First-principles data

wolframite-type VInO4 (P2/c), Zr_{V} defect, 1 in 4 | r²SCAN+D3(BJ)-ATM | total magnetic moment per cell: 1 μ_B | maximum local spin moment: 0.419 μ_B
low-pressure Mg3BN3, Au_{B} defect, 1 in 6 | optB88-vdW | total magnetic moment per cell: 2 μ_B | maximum local spin moment: 0.350 μ_B
Rb2CuAuCl6 (I4/mmm), neutral Cl-on-Au antisite, 40-atom cell | DFT-r2SCAN (remark: doubtful) | total magnetic moment per cell: 0.000 μ_B | maximum local spin moment: 0.365 μ_B
YHBrI (P-6m2), neutral V_{Y} defect (site 1 of 2), 32-atom cell | rev-vdW-DF2 (remark: doubtful: the moment doesn't fit the electron count, so bands are partly filled on this k-mesh) | total magnetic moment per cell: 0.849 μ_B | maximum local spin moment: 0.084 μ_B
CuEuSb (P63/mmc), neutral Sb_{i} defect, 24-atom cell | DFT-r2SCAN | total magnetic moment per cell: 55.18 μ_B | maximum local spin moment: 6.861 μ_B
scheelite-type LuVO4 (I41/a), Ge substituting for O, 1 in 16 | DFT-r2SCAN | total magnetic moment per cell: 2 μ_B
beta-MoMgO4 (C2/m), In_{Mg} defect (site 1 of 2), 1 in 4 | DFT-PBEsol | total magnetic moment per cell: 0.992 μ_B | maximum local spin moment: 0.176 μ_B
LaSe2 (Pma2), As substituting for Se (site 4 of 4), 1 in 16 | DFT-r2SCAN (remark: doubtful) | total magnetic moment per cell: 0.333 μ_B | maximum local spin moment: 0.054 μ_B